First-principles data

## amorphous InGaZnO4, O atom (bonded to 2 In and 1 Zn; 3.33 Å from the defect) at interstitial H (charge -1; as H on metal; nearest metals In at 1.7 Å, Ga at 2.4 Å, In at 2.6 Å, In at 3.1 Å and In at 3.2 Å)
DFT-r2SCAN results
remark: not checked against measurements; a learned potential made the glass; usually not the lowest form at this charge; without the cell's charged background, about 0.2 eV higher per unit of positive charge; with the core hole its sign may differ
initial-state O 1s binding-energy shift (relative to its element's mean in the defect-free film): -0.45 eV
initial-state O 1s binding-energy shift (relative to the same atom without the defect): 0.10 eV

## α-quartz SiO2 (space group P3221), N on O's site next to Sn on Si's site, charge 0, spin 1/2, about C1 symmetry, nucleus: O with 2 Si at 1.62 Å, 2.79 Å from the atom with the most spin
DFT-HSE06 results
principal ¹⁷O hyperfine value (smallest in size): -2.04 MHz
principal ¹⁷O hyperfine value (middle in size): 2.21 MHz
principal ¹⁷O hyperfine value (largest in size): 2.70 MHz
core-polarization part of the isotropic ¹⁷O hyperfine coupling: 1.04 MHz